Simulation summary

Task: estimate the r2SCAN+rVV10 result for a loss peak (mostly the umbrella of CH3 bonded to Si) in the infrared difference spectrum (after less before, reacting groups only, field normal to the surface, 20 cm-1 line width) of the step O-SiMe3* + Si2Cl6 → O-Si(SiCl3)Cl2* + SiMe3Cl (earlier: SiMe3(NMe2) binds at O-H and loses NMe2 as HNMe2; SiCl3 = trichlorosilyl) on low-cristobalite SiO2(101) (single-silanol coverage: 4.9 nm⁻²) (1.6 nm² cell) (remark: such values missed their lab check in r2SCAN+rVV10; the product may have lower forms).
Answer: harmonic vibrational frequency 1275 cm⁻¹